{"formula": "aminated m-HfO2(001) with 3.8 bridging NH2/nm² and 3.8 bridging OH/nm²", "case": "surface Hf atom (bonded to 6 O, and to O of the adsorbate; 1.6 Å below the adsorbate-free surface's top heavy atom) beside reacted CoCp(CO)2 (turned into C7H7CoNO2 (with NH2 from the slab, on Hf)), areal coverage of 0.95 per square nanometer", "xc": "HSE06 ΔSCF on r2SCAN+rVV10 geometries", "remark": "its lab check passed, but had no case like this; the surface is metastable, as it has a lower form; its calibration, in a metal, may not carry over; other products may be lower; less sure, as electrons probably drifted into a level that the hole pulls down; less sure for a transition metal in a compound", "core-level Hf 4f7/2 binding energy (from the vacuum level of the adsorbate-free surface, calibrated to one measured line) [eV]": 20.83}